{"formula": "Al2As3Ga2P", "sg": "#115", "case": "+1% biaxial strain parallel to (001)", "xc": "optB88-vdW", "electron effective mass [electron masses]": 0.10}
{"formula": "BaO6PbSn2", "sg": "#123", "xc": "revTPSS", "electron effective mass [electron masses]": 0.23}
{"formula": "PbSeO3 (lead selenite)", "case": "freestanding sheet, in-plane ε_xx = ε_yy = -1.5%", "xc": "GGA-PBE", "remark": "doubtful", "electron effective mass [electron masses]": 0.92}
{"formula": "half-Heusler ScPdSb", "sg": "F-43m", "xc": "revPBE", "electron effective mass [electron masses]": 0.81}